DFT results

- CuY in Pm-3m, cubic: r²SCAN width of the clear window above the lowest plasmon 0.03 eV, width of the hyperbolic range of photon energy 0.00 eV, chroma C* 6, lightness L* 68, redness a* 2, yellowness b* 5
- BiCaI in P4/nmm, tetragonal: r²SCAN width of the clear window above the lowest plasmon 0.00 eV, width of the hyperbolic range of photon energy 2.01 eV, chroma C* 31, lightness L* 73, redness a* 14, yellowness b* 28
- Cl₂Li₃Tl in P-3m1, trigonal: r2SCAN+rVV10 width of the clear window above the lowest plasmon 0.85 eV, width of the hyperbolic range of photon energy 1.56 eV, chroma C* 5, lightness L* 78, redness a* -5, yellowness b* -2
- AsGaK in P-6m2, hexagonal: r²SCAN width of the clear window above the lowest plasmon 0.25 eV, width of the hyperbolic range of photon energy 0.24 eV, chroma C* 12, lightness L* 55, redness a* -3, yellowness b* -12